| formula | space group | theory | remark | highest Γ-point phonon frequency [1/cm] |
|---|---|---|---|---|
| rhombohedral Hg₂Zn₃S₄Te | R3m, no. 160 | PBEsol | without LO-TO splitting | 326 |